We ran WC on cubic titanium dioxide [Fm-3m, no. 225] (remark: doubtful: it includes the strain energy of another functional's geometry) and found that its E − E_anatase is 228.6 meV/atom.